DFT results

pristine p(2×2)-reconstructed Ge(100) with buckled dimers, Pt atom (bonded to 4 C, and to 2 Ge of the surface) of intact adsorbed Pt(MeCp)Me3, adsorbed at a surface density of 0.78 × 10¹⁴ per cm² | r2SCAN+rVV10 (remark: partly dissociated, with a bond stretched by over 18%; at best metastable, as a reacted form is lower) | shortest bond length Pt-C 2.06 Å | longest bond length Pt-C 2.49 Å | shortest bond length Pt-Ge (to the surface) 2.62 Å | longest bond length Pt-Ge (to the surface) 2.64 Å | height above the adsorbate-free surface's top heavy atom 1.7 Å
reaction Al(CH3CH(CH2)CH3)(EtCp)* → Al(CH3CH(CH2)CH3)* + (EtCp)* on Al/Ru-terminated RuAl(110) | harmonic transition-state theory on r2SCAN+rVV10//rev-vdW-DF2 (remark: the same calculation in rev-vdW-DF2 missed its lab check on barriers; the slab's lower magnetic state isn't used) | log10 of the backward rate constant in s⁻¹ (300 °C, per site at unit coverages) 6.6